## rhombohedral GaInZnO₄ in R3m, Be_{Ga} center, modeled as ordered, charge state q = +1
PBEsol results
distance from Be to O (the nearest O): 1.63 Å
stretching force constant between Be and O (the nearest O): 6.2 eV/Å²
distance from Be to O (the 2nd nearest O): 1.66 Å
stretching force constant between Be and O (the 2nd nearest O): 6.1 eV/Å²
distance from Be to O (the 3rd to 4th nearest O): 1.70 Å
stretching force constant between Be and O (the 3rd to 4th nearest O): 2.5 eV/Å²

## NiF2(110), reaction Ni* + 2 F* + 2 PMe3(g) → Ni vacancy + NiF2(PMe3)2(g) at a top Ni atom (originally bonded to 5 F), 1.20 nm² cell
ωB97M-V//r2SCAN+rVV10 results
remark: not checked against measurements
overall reaction energy per atom removed: 2.97 eV

## clean SnO₂(110) (rutile), band of the Sn-O stretch of O bonded to Mo and two Sn (3 modes per cell) at the reacting site after the step MoO2Cl2 → MoO2Cl* + Cl*, simulation cell of 1.3 nm²
r2SCAN+rVV10 results
remark: the product may have lower forms; less sure, as it couples to atoms that were held
share of the named motion in the band: 40 %

## ferroelectric orthorhombic HfO₂, Zr_{Hf}–Si_{Hf} pair, spin-1/2 center with charge -1 and roughly C1 symmetry
HSE06 results
remark: the electron may be partly the host's own
net spin on all the Hf atoms: 0.05 electrons
net spin on all the O atoms: 0.35 electrons
net spin on all the Si atoms: 0.60 electrons
net spin on all the Zr atoms: 0.01 electrons

## gaseous P(NH2), name: amidophosphorus
G0W0@ωB97X-D3(BJ)//ωB97X-D3(BJ) results
remark: not checked against measurements; a ground state's spin is unsure
binding energy of occupied level 1 (counted from the highest, with levels of like energy grouped): 7.8 eV
binding energy of occupied level 2 (counted from the highest, with levels of like energy grouped): 9.2 eV
binding energy of occupied level 3 (counted from the highest, with levels of like energy grouped): 11.1 eV
binding energy of occupied level 4 (counted from the highest, with levels of like energy grouped): 12.3 eV
binding energy of occupied level 5 (counted from the highest, with levels of like energy grouped): 12.3 eV
binding energy of occupied level 6 (counted from the highest, with levels of like energy grouped): 13.7 eV

## vacant O site near the interface of orthorhombic-phase HfO₂(100) on amorphous SiO₂, d = 0.3 Å from interface 1 into the orthorhombic HfO₂ layer, nearest neighbours 2 Hf, 1 Si
HSE06 results
remark: one site in one model; this method missed its lab check
transition level above valence band of orthorhombic HfO2 (+2/0): 3.77 eV
transition level below conduction band of orthorhombic HfO2 (+2/0): 2.26 eV
transition level above valence band of amorphous SiO2 (+2/0): 4.33 eV
transition level below conduction band of amorphous SiO2 (+2/0): 3.14 eV
transition level above valence band of orthorhombic HfO2 (0/-1): 5.04 eV
transition level below conduction band of orthorhombic HfO2 (0/-1): 0.99 eV

## Ni, Ni-vacancy-assisted migration of Ni-site Cr, path: the lowest for long-range travel
RPBE results
remark: a rival form or path lies close; this method missed its lab check
lowest principal value of the saddle's elastic dipole less the ground state's orientation average (positive if it expands the crystal): -1.0 eV
middle principal value of the saddle's elastic dipole less the ground state's orientation average (positive if it expands the crystal): -0.2 eV
highest principal value of the saddle's elastic dipole less the ground state's orientation average (positive if it expands the crystal): 7.4 eV

## orthorhombic (Pca2_1) Hf₀.₅Zr₀.₅O₂(001) ferroelectric capacitor with Ti-terminated TiN(111) electrodes at zero bias, 8 cation planes thick, ordered alloy, rock-salt TiN strained to the film, abrupt single-domain model, polarization relative to cubic fluorite, 1/6 O removed per outermost cation at the top interface, polarized away from the top interface
LDA on r2SCAN+rVV10 geometries results
remark: not checked against measurements; the film became distorted at an interface
out-of-plane electric field in the film (negative if it opposes the polarization): -2.5 MV/cm